With PBE0-D3(BJ), we obtain for the gas-phase reaction CoCp(CO)(CNMe) → CoCp(CNMe) + CO (CNMe: methyl isocyanide) a d<sub>reactant</sub>(Co-C), leaving ligand of 1.712 angstrom, a summed Wiberg-Mayer bond order to the departing ligand of 1.03, a relaxed force constant of the breaking bond of 367 N/m, a Q<sub>Bader</sub>(L), L = leaving ligand, reactant geometry of -0.24 e and an electronic dissociation energy to frozen fragments of 165 kJ/mol.